ab initio molecular dynamics (r2SCAN, at a learned potential's melting point) gives Hf3CuSi3 [C2/m] (remark: with its light atoms made heavier) a mean atomic D_liq at the calculated T_m (ab initio MD) of 2.0 10⁻⁵ cm²/s.